We ran r²SCAN+rVV10 on TaAuSbS5 (P-1) and found that its E_form is -0.53 eV/atom.

We ran r²SCAN+rVV10 on Zr5GaBi2 (I4/mcm) and found that its E_form is -0.60 eV/atom.